Calculated properties

We ran LAK on SrGaSnH in P3m1 and found that its directionally averaged hole effective mass (harmonic mean) is 0.085 m_0. We ran r²SCAN on BaCO3 in R3m (+3% uniaxial strain along [0001]) and found that its directionally averaged hole effective mass (harmonic mean) is 2.556 m_0. We ran PBEsol on LiMgAs in F-43m (at 10 GPa) and found that its directionally averaged hole effective mass (harmonic mean) is 0.310 m_0. We ran PBE+D3(BJ) on zinc-blende GaAs in F-43m (+2.25% shear strain between [110] and [001]) and found that its directionally averaged hole effective mass (harmonic mean) is 0.064 m_0, its ΔE vs. the undeformed cell is 1.975 meV/atom and its stress in shear is 1.224 GPa. Measurements on unstrained GaAs (F-43m) find a hole mass of 0.45 m_e (300 K). When Ga2AlNP2 in Imm2 is calculated with RPBE, the directionally averaged hole effective mass (harmonic mean) is 0.248 m_0. When NaN3 in R-3m (uniaxially strained by +3% along [0001], zero transverse strain) is calculated with mBJ, the directionally averaged hole effective mass (harmonic mean) is 3.184 m_0. We ran PBE on ScAl2N3 in P3m1 (+2% [0001] uniaxial strain) (remark: doubtful) and found that its directionally averaged hole effective mass (harmonic mean) is 1.030 m_0. We ran PBEsol on half-Heusler TaFeSb and found that its directionally averaged hole effective mass (harmonic mean) is 0.927 m_0, its shear modulus (VRH average) is 95.72 GPa, its Hill Young's modulus E_H is 246.4 GPa, its elastic constant C11 is 356.9 GPa and its elastic constant C12 is 111.1 GPa. We ran PBE on B1 NaBr (pressure: 2 GPa) and found that its directionally averaged hole effective mass (harmonic mean) is 0.908 m_0. We ran LDA on wurtzite MgSe in P63mc and found that its directionally averaged hole effective mass (harmonic mean) is 0.469 m_0. When GaAl2P2As in P3m1 (+3% biaxial strain parallel to (0001)) is calculated with PBEsol, the directionally averaged hole effective mass (harmonic mean) is 0.243 m_0, the ΔE vs. the undeformed cell is 19.78 meV/atom and the mean in-plane stress (negative in compression) is 4.834 GPa. When cubic BaCl2 in Fm-3m (pressure: 6 GPa) is calculated with SCAN, the directionally averaged hole effective mass (harmonic mean) is 1.061 m_0. We ran LDA on CuAu-ordered Ga0.5Al0.5N in P-4m2 and found that its directionally averaged hole effective mass (harmonic mean) is 0.544 m_0. We ran LDA on LiScS2 in R-3m and found that its directionally averaged hole effective mass (harmonic mean) is 0.480 m_0. We ran r²SCAN on Li3Sb in Fm-3m and found that its directionally averaged hole effective mass (harmonic mean) is 0.299 m_0. We ran PBEsol on pyrite FeS2 in Pa-3 (at 5 GPa) (remark: doubtful: the gap is so narrow that the bands may be inverted) and found that its directionally averaged hole effective mass (harmonic mean) is 1.591 m_0. When NaInS2 in R-3m is calculated with PBEsol, the directionally averaged hole effective mass (harmonic mean) is 0.747 m_0, the shear modulus (VRH average) is 30.87 GPa, the Hill Young's modulus E_H is 77.10 GPa, the elastic constant C11 is 108.1 GPa and the elastic constant C12 is 36.60 GPa. When zinc-blende ZnS in F-43m is calculated with r²SCAN, the directionally averaged hole effective mass (harmonic mean) is 0.399 m_0. When it is measured, the hole mass is 0.59 m_e (zincblende, 300 K). When In3BP4 in P-43m is calculated with BLYP, the directionally averaged hole effective mass (harmonic mean) is 0.525 m_0 and the enthalpy of mixing ΔH_mix from the F-43m end members InP and BP is 214.3 meV/atom. When ordered Sc0.5In0.5N in R-3m is calculated with PBE, the directionally averaged hole effective mass (harmonic mean) is 0.415 m_0. We ran PBE+D2 on 3C-SiC (+5.4% shear deformation between [001] and [110]) and found that its directionally averaged hole effective mass (harmonic mean) is 0.525 m_0, its ΔE vs. the undeformed cell is 23.20 meV/atom and its stress in shear is 13.34 GPa. When unstrained SiC (3C, F-43m) is measured, the hole mass is 0.45 m_e. We ran PBEsol on w-BN in P63mc (+0.75% shear strain between [11-20] and [0001]) and found that its directionally averaged hole effective mass (harmonic mean) is 0.691 m_0, its ΔE vs. the undeformed cell is 0.346 meV/atom and its stress in shear is 2.498 GPa. When NaNCO in R3m (-1% biaxial strain parallel to (0001)) is calculated with PBE, the directionally averaged hole effective mass (harmonic mean) is 2.391 m_0. We ran PBE on hexagonal Li3P in P63/mmc (+1.5% biaxial strain in the (11-20) plane) and found that its directionally averaged hole effective mass (harmonic mean) is 0.593 m_0, its ΔE vs. the undeformed cell is 1.972 meV/atom and its mean in-plane stress (negative in compression) is 1.390 GPa.